Within r2SCAN+rVV10, Fr3InS3 in C2/m, #12 is found to have an average Bader volume of Fr of 44.2 Å3, an average Bader volume of In of 19.2 Å3 and an average Bader volume of S of 38.0 Å3.

Na4SmDy3S8 in R-3m, #166 was studied in r2SCAN, where its enthalpy of formation equals -2.14 eV atom⁻¹.

KAgMnBr4 in P21/m, #11 was studied in r2SCAN+U+rVV10, where its electron DOS effective mass equals 0.37 m_e, its effective DOS N_c (T = 300 K) equals 5.6e+18 cm^-3, its energy separation to the next conduction band of the same spin equals 0.59 eV, its valence-band hole effective mass equals 1.9 m_e, its m*_DOS,h equals 6.8 m_e and its effective density of states in the valence band at 300 K equals 4.4e+20 cm^-3.

Within r2SCAN, YbPtSn in P-62m, #189 (remark: metallic, and in good metals electrons carry most of the heat) is found to have a Pugh ratio (K/G) of 3.12, a compressional wave velocity of 3.40 km/s, a shear sound velocity of 1.61 km/s, a mean sound speed of 1.81 km/s, a characteristic Debye temperature Θ of 194 K and a theoretical minimum κ_L of 0.48 W m⁻¹ K⁻¹.

ScCoNiSi2 in I-4m2, #119 was studied in r2SCAN, where its optical dielectric constant (real part, 633 nm) equals -1.7 and its imaginary part of the relative permittivity at 633 nm equals 11.

Within r2SCAN, Ba2RhNbO6 in P63/mmc, #194 is found to have a m_e* (∥ ab) of 2.2 m_e and an electron mass parallel to the c-axis of 12 m_e.

Within r2SCAN, BaNi2Zn in R-3m, #166 is found to have a volume-normalized absorption cross section of a small nanosphere in water (400–700 nm) of 20 μm²/μm³ and a volume-normalized absorption cross section of a small nanosphere in water (700–1350 nm) of 6.2 μm²/μm³.

Na3Y2PuO6 in C2/m was studied in r2SCAN, where its magnitude of the Pu spin magnetic moment with spin-orbit coupling equals 4.19 μB.